Within SOGGA, V(Ga)⁰ (6-fold site) in monoclinic Ca3Cu2Ga9 (C2/m, monoclinic) (28-atom cell, from the pure elements) (remark: doubtful: it includes the strain energy of another functional's geometry) is found to have a formation energy E_f of 1.4 eV.
Within HSE06, V(Hf)⁰ in hexagonal MgHf2C (P63/mmc, hexagonal) (32-atom cell, from the pure elements) (remark: doubtful: it includes the strain energy of another functional's geometry) is found to have a formation energy E_f of 4.7 eV.
V(Ga)⁰ (next to 1 As and 3 P) in orthorhombic Ga3P2As (Pmn21, orthorhombic) (24-atom cell, from the pure elements) was studied in LDA (remark: doubtful: it includes the strain energy of another functional's geometry), where its formation energy E_f equals 4.1 eV.
Within HSE06, V(As)⁰ (next to 2 Ga and 2 In) in orthorhombic In3Ga3P4As2 (Pmm2, orthorhombic) (24-atom cell, from the pure elements) (remark: doubtful: it includes the strain energy of another functional's geometry) is found to have a formation energy E_f of 2.8 eV.